CaMgIn2 [Fm-3m] by r²SCAN (remark: without LO-TO splitting) → maximum zone-center phonon frequency (no LO-TO splitting) 183 cm-1
tetragonal Mg2ZrTi [P4mm] by GGA-PBEsol → DOS within ~0.2 eV of EF 0.649 states/eV per atom, Fermi-surface average of vF 3.432 10⁵ m/s, direction-averaged Drude plasma frequency 3.740 eV, in-plane Drude plasma frequency 4.102 eV, Drude plasma energy ħω_p along the c axis 2.883 eV, ρ × λ (directional average) 16.93 10⁻¹⁶ Ω m²
cubic MoV2 [Fd-3m] by mBEEF → DOS within ~0.2 eV of EF 0.592 states/eV per atom
TiPt2Ge3 [Pm], on the lattice of HfPt2Ge3 by HSE → theoretical electronic band gap 0.00 eV
tetragonal Fe2Sb [P4/nmm] by HSE03 → theoretical electronic band gap 0.00 eV
tetragonal InAlSe2 [I4/mcm] by MS2 → atomic volume 25.3 Å^3/atom
hexagonal CuAu [P6/mmm] by GGA-PBEsol (remark: without LO-TO splitting) → maximum zone-center phonon frequency (no LO-TO splitting) 252 cm-1
Zn5STe4 [I-4] by Stillinger-Weber (force field) (remark: without LO-TO splitting) → maximum zone-center phonon frequency (no LO-TO splitting) 412 cm-1